r2SCAN meta-GGA predicts that Mg at the coincidence boundary between Cu (111) and hexagonal wurtzite AlN (0001) terminated by Al (solute at the most open of the Cu sites, 0.72 nm² of interface per solute, matching 13:9 surface unit cells, rotated 13.9°, AlN at -2.2% and -2.2% strain) (remark: not checked against measurements; an idealized interface, with no sites tried inside the AlN) has a segregation energy relative to a substitutional site in bulk Cu (negative = favorable segregation) of 0.10 eV.

r2SCAN meta-GGA predicts that Cu (fcc) sigma-7 (321)[-111] symmetric tilt grain boundary with In solute (on the Cu site under the strongest compression, 1 solute/0.96 nm²) (remark: this method missed its lab check) has a segregation energy relative to a substitutional site in bulk Cu (negative = favorable segregation) of 0.03 eV.

DFT (PBEsol) gives Mg-segregated Cu(111)/3C-SiC(-1-1-1) coincidence interface, C-terminated (one solute atom per 0.72 nm², with SiC strained -1.4% and -1.4% to fit a 13:9 surface-cell match at 13.9° rotation) (remark: not checked against measurements; an idealized interface, with no sites tried inside the SiC) an E_seg at the most favorable segregation site, relative to a substitutional site in bulk Cu (negative if bound) of -0.97 eV.

RPBE gives interfacial Ga in the Cu(111)/N-TiN(111) coincidence interface (N-terminated TiN) (one solute atom per 0.66 nm², with TiN strained -2.4% and -2.4% to fit a 4:3 surface-cell match at 30° rotation) (remark: not checked against measurements; an idealized interface, with no sites tried inside the TiN) an E_seg at the most favorable segregation site, relative to a substitutional site in bulk Cu (negative if bound) of 0.01 eV.

r2SCAN meta-GGA predicts that Hf at the Cu(111)/TaN(0001) coincidence interface with Ta-terminated WC-type TaN (most stable interstitial site that displaces no host atom, one solute atom per 0.66 nm², matched at 4:3 surface cells, rotated by 30°, TaN strained by -0.6% and -0.6%) (remark: not checked against measurements; an idealized interface, with no sites tried inside the TaN) has a segregation energy relative to a substitutional site in bulk Cu (negative = favorable segregation) of 1.22 eV.

r2SCAN meta-GGA gives Te at the Cu/β-Si3N4 coincidence phase boundary, (111) plane of Cu against (0001) plane of β-Si3N4 (solute replacing the most compressed Cu atom, one per 0.50 nm², 9:1 surface-cell coincidence, 0° rotation, strain on Si3N4 -0.3% and -0.3%) (remark: not checked against measurements; an idealized interface, with no sites tried inside the Si3N4) a segregation energy relative to a substitutional site in bulk Cu (negative = favorable segregation) of -0.07 eV.